{"formula": "formation of the Br⁺ fragment ion from gaseous SeBr3⁺ by neutral loss of SeBr2", "xc": "ωB97M-V//ωB97X-D3(BJ)", "remark": "not checked against measurements", "dissociation energy at 0 K [eV]": 4.41}
{"formula": "clean W(110)", "case": "reaction Mo(NMe2)4 → Mo(NMe2)3* + NMe2* (Mo(NMe2)4 = tetrakis(dimethylamido)molybdenum) at a full inhibitor layer of bis(dimethylamino)dimethylsilane (bound by SiMe2(NMe2)2 → SiC4H12N* + C2H6N*; 1.3 per nm²), less one molecule per cell,, A = 1.48 nm² per cell", "xc": "optB88-vdW//r2SCAN+rVV10", "remark": "not checked against measurements; the inhibitors move aside, over an unknown barrier", "transition-state energy (relative to the separated reactants) [eV]": -2.44, "activation barrier (from the adsorbed state) [eV]": 0.26, "shift of the transition-state energy by the inhibitor (inhibited less uninhibited surface, each at its best site) [eV]": 1.73, "reaction energy (from the separated reactants to the adsorbed products) [eV]": -3.05}
{"formula": "a-Si3N4 (4.3 F nm⁻², 4.3 NH nm⁻²)", "case": "etch step (*N)SiF3 + COF2(g) → *N(COF) + SiF4(g) (COF2 breaking the last Si-N back bond; once the site has reacted with 2 HF), Si center with bond distances of 1.57, 1.58 and 1.58 Å to F and 1.67 Å to N before reaction, 1.67 Å bond cleaved, 1.16 nm² simulation cell", "xc": "RPBE//r2SCAN+rVV10", "remark": "r2SCAN+rVV10 missed its lab check on barriers; its edge-sharing tetrahedra may be unusually reactive; one patch of a glass that a learned potential made; one site of one small amorphous model; the surface is metastable, as it has a lower form", "activation barrier (from the adsorbed state) [eV]": 2.54, "transition-state energy (relative to the separated reactants) [eV]": 2.54, "reverse barrier (from the adsorbed products) [eV]": 3.43}
{"formula": "gas-phase reaction NBr3 → NBr2 + Br", "xc": "a collision-limit estimate on ωB97M-V//PBE0-D3(BJ)", "remark": "not checked against measurements", "log10 of an upper bound on the high-pressure rate constant in s⁻¹ (200 °C)": 5.0, "log10 of an upper bound on the high-pressure rate constant in s⁻¹ (300 °C)": 7.1, "log10 of an upper bound on the high-pressure rate constant in s⁻¹ (400 °C)": 8.5}
{"formula": "hydroxylated α-cristobalite SiO2(101) (4.9 single silanols/nm²)", "case": "HfCl4 adsorbed, A = 1.63 nm² per cell", "xc": "r2SCAN+rVV10", "remark": "not checked against measurements", "molecular adsorption energy (negative if bound) [eV]": -1.19}
{"formula": "InGaZnO4", "sg": "P2/m", "case": "tungsten–vacancy defect pair (W_In–V_Zn), Ga and Zn ordered in rows, charge +2, spin 1/2, on the In site with 6 O at a mean 2.19 Å, about C1 symmetry, nucleus: O with 1 Ga at 1.87 Å and 1 Zn at 2.00 Å, with the most spin", "xc": "DD-PBE0 on HSE06 geometries", "remark": "not fully relaxed", "isotropic ¹⁷O hyperfine coupling a [MHz]": -45.1, "axial ¹⁷O hyperfine coupling b (A∥ = a + 2b) [MHz]": -129, "quadrupole coupling eQVzz/h of ¹⁷O [MHz]": -14.3, "net spin on the atom (in its Voronoi cell) [electrons]": 0.866}
{"formula": "baddeleyite-type HfO2", "case": "molybdenum at the hafnium position, charge -1, spin 3/2, about C1 symmetry, nucleus: O with 2 Hf at 2.00 to 2.11 Å and 1 Mo at 2.02 Å, 2.02 Å from the atom with the most spin", "xc": "PBEsol on HSE06 geometries", "isotropic ¹⁷O hyperfine coupling a [MHz]": 1.79, "axial ¹⁷O hyperfine coupling b (A∥ = a + 2b) [MHz]": 1.87, "quadrupole coupling eQVzz/h of ¹⁷O [MHz]": -1.39, "net spin on the atom (in its Voronoi cell) [electrons]": 0.101}
{"formula": "Cu(100) with a terrace I coverage of 3.9 nm⁻²", "case": "etch step *CuI + *I → CuI2(g) (the Cu is an adatom, and takes I from the terrace), surface area of 1.01 nm² per cell", "xc": "RPBE//r2SCAN+rVV10", "remark": "not checked against measurements; the open-shell product is less sure", "reaction energy (to the separated products) [eV]": 1.55, "desorption energy of the gaseous product [eV]": 1.59, "desorption energy of the gaseous product (from its lowest adsorbed form found) [eV]": 1.94}
{"formula": "missing O atom with N added, near the boundary of amorphous HfO2 on amorphous InGa3Zn2O8", "case": "z = 0.2 Å into amorphous HfO2, with z = 0 at interface 1", "xc": "DFT-HSE06", "remark": "one site in one model; one charge is only metastable; the glass itself may hold the carrier; includes a wider rearrangement of the stack; this method missed its lab check", "transition level above valence band of amorphous InGa3Zn2O8 (+3/+2) [eV]": 2.92, "transition level above valence band of amorphous InGa3Zn2O8 (+2/-1) [eV]": 2.94}
{"formula": "Y3Ag3Ga8", "sg": "Immm", "case": "r2SCAN structure, axes a < b < c", "xc": "HSE06 + Boltzmann transport with a constant mean free path", "remark": "not checked against measurements", "transverse orbital magnetoresistance Δρ/ρ (averaged over three axes, with field times mean free path at 100 T nm) [%]": 4.0, "transverse orbital magnetoresistance Δρ/ρ (averaged over three axes, with field times mean free path at 1000 T nm) [%]": 84, "longitudinal orbital magnetoresistance Δρ/ρ (averaged over three axes, with field times mean free path at 100 T nm) [%]": 1.8, "longitudinal orbital magnetoresistance Δρ/ρ (averaged over three axes, with field times mean free path at 1000 T nm) [%]": 27}
{"formula": "reaction Ti(CH3)(Cp)* → Ti(CH3)* + (Cp)* on Si-terminated C54-TiSi2(111)", "xc": "optB88-vdW//rev-vdW-DF2", "remark": "the same calculation in rev-vdW-DF2 missed its lab check", "activation barrier from the adsorbed reactant [eV]": 1.37}
{"formula": "diamond cubic Si", "sg": "Fd-3m", "case": "rhodium in an interstitial position, charge 0, spin 1/2, about C2v symmetry, nucleus: Si with 4 Si at 2.36 Å, 6.05 Å from the atom with the most spin, mean of 4 alike", "xc": "r2SCAN on HSE06 geometries", "remark": "sensitive to the k-mesh", "net spin on the atom (in its Voronoi cell) [electrons]": 0.006}
{"formula": "the eighth transition state in the aqueous cleavage of the Si-N bond of Si(NH2)3-N(CH3)SiH3 (a cluster model of SiCN) by water (helped by H3PO4)", "case": "3 further explicit waters, etchant at 1 mol/L, associative path; at this point: H transfer", "xc": "ωB97M-V/SMD//B3LYP-D4", "Si-N Wiberg bond order (bond to the leaving group)": 0.59, "intrinsic atomic orbital charge on the central Si [e]": 1.73, "intrinsic atomic orbital charge on the leaving N [e]": -0.92}
{"formula": "reaction MoH2Cp2(g) + 20 N2O(g) → Mo(s) + 10 CO2(g) + 6 H2(g) + 20 N2(g)", "xc": "optB88-vdW//rev-vdW-DF2", "remark": "this method missed its lab check, putting depositions too far uphill", "electronic reaction energy [eV]": -48.01, "reaction free energy with each gas at 1 bar (200 °C) [eV]": -59.83, "reaction free energy with each gas at 1 bar (300 °C) [eV]": -61.94, "reaction free energy with each gas at 1 bar (400 °C) [eV]": -64.09}
{"formula": "pseudomorphic Mo film on W(100)", "xc": "DFT-PBEsol", "remark": "the same calculation in r2SCAN+rVV10 missed its lab check on wetting", "energy per atom to add monolayer 1 from the unstrained bulk metal (negative if it wets) [eV]": -0.47, "energy per atom to add monolayer 2 from the unstrained bulk metal [eV]": -0.01, "energy per atom to add monolayer 3 from the unstrained bulk metal [eV]": -0.02, "change in surface energy from the first monolayer, against the bulk metal [J/m²]": -0.75, "binding energy per atom of the first monolayer against free atoms (positive if bound) [eV]": 7.59, "energy per atom to bury the first monolayer under the substrate's top layer [eV]": 0.43}
{"formula": "isolated neutral Mg–Zn diatomic system", "case": "lowest potential curve found, separated-atom asymptote set to zero", "xc": "scalar-relativistic Hartree-Fock", "remark": "not checked against measurements", "interaction energy (3 Å apart) [eV]": 0.329}
{"formula": "gaseous Si(OMe)3(OAc)", "case": "name: (acetato)trimethoxysilane", "xc": "binary-encounter-Bethe (BEB) theory on Hartree-Fock orbitals with an ωB97M-V threshold", "remark": "not checked against measurements", "electron-impact ionization rate coefficient (Maxwellian electrons, kT = 2 eV) [m³/s]": 1.8e-16, "electron-impact ionization rate coefficient (Maxwellian electrons, kT = 3 eV) [m³/s]": 2e-15, "electron-impact ionization rate coefficient (Maxwellian electrons, kT = 5 eV) [m³/s]": 1.7e-14, "electron-impact ionization rate coefficient (Maxwellian electrons, kT = 10 eV) [m³/s]": 1.1e-13}
{"formula": "freestanding (101)-oriented tetragonal ZrO2 (P42/nmc) thin film with a thickness of 5 cation layers", "case": "indexed with a = 3.6 Å, b = 3.6 Å, c = 5.2 Å, coverage of 4 H2O per 45 Å² on each surface", "xc": "one-shot HSE06 on r2SCAN+rVV10 orbitals and geometries", "remark": "not checked against measurements; sensitive to the arrangement of H; the k-mesh can miss a band edge", "ionisation energy (mean of both faces) [eV]": 6.66, "electron affinity (mean of both faces) [eV]": 0.94, "computed band gap (counting any surface states) [eV]": 5.72}
{"formula": "one Mn atom on free-standing monolayer 1H-WS2 with O in place of one S of the upper face", "xc": "HSE06+rVV10 on r2SCAN+rVV10 geometries", "remark": "not checked against measurements; assumes that the spin changes freely", "barrier to pass through the sheet from where it lands (from above) [eV]": 4.42, "barrier to pass through the sheet from where it lands (from below) [eV]": 3.96}
{"formula": "isolated neutral K–Fe diatomic system", "case": "lowest potential curve found, separated-atom asymptote set to zero", "xc": "scalar-relativistic Hartree-Fock", "remark": "not checked against measurements", "interaction energy (0.5 Å apart) [eV]": 957.1, "interaction energy (0.6 Å apart) [eV]": 536.9, "interaction energy (0.7 Å apart) [eV]": 295.6, "interaction energy (0.8 Å apart) [eV]": 174.5, "interaction energy (0.9 Å apart) [eV]": 111.4, "interaction energy (1 Å apart) [eV]": 74.95}
{"formula": "Mo2N", "sg": "I41/amd", "case": "nickel interstitial migration", "xc": "RPBE on r2SCAN geometries", "remark": "not checked against measurements; the host's order may not be its lowest; the perfect host can distort, which makes this less sure; the ideal crystal is unstable in this method; a lower, rearranged form of the interstitial may be missing", "migration barrier (in all three dimensions) [eV]": 2.05, "solution energy at the highest saddle (against bulk Ni) [eV]": 4.22}
{"formula": "gas-phase dissociative ionization e⁻ + AlH(NMe2) → AlH + NMe2⁺ + 2 e⁻", "xc": "CCSD(T)//ωB97X-D3(BJ)", "remark": "not checked against measurements; a ground state's spin is unsure; the ion is taken intact, though it has a lower isomer", "thermochemical threshold energy at 0 K [eV]": 11.45}
{"formula": "amorphous ternary oxide containing indium and zinc in a mole ratio of 1 to 5", "case": "O atom (bonded to 1 In and 3 Zn; 3.08 Å from the defect) at an O vacancy holding one H (charge -1; as H on metal; the missing O was bonded to 4 Zn; nearest metals Zn at 1.8 Å, Zn at 1.9 Å, Zn at 2.1 Å, Zn at 2.7 Å and Zn at 3.1 Å)", "xc": "DFT-r2SCAN", "remark": "not checked against measurements; a learned potential made the glass; it may ionize in a larger cell; metals trap two of the electrons, and in HSE06 such forms are almost never as stable as charge +1; without the cell's charged background, about 0.2 eV higher per unit of positive charge; with the core hole its sign may differ", "initial-state O 1s binding-energy shift (relative to its element's mean in the defect-free film) [eV]": 0.06, "initial-state O 1s binding-energy shift (relative to the same atom without the defect) [eV]": 0.15}
{"formula": "4H-SiC", "sg": "P63mc", "case": "F on C's site next to Ti on Si's site, 4H polytype, charge -1, C1 symmetry, atom: the defect's F, with 1 Si and 1 Ti as neighbours", "xc": "RPBE at r2SCAN's lattice", "single-atom (Einstein) wavenumber (stiffest axis, with all other atoms held) [cm-1]": 690}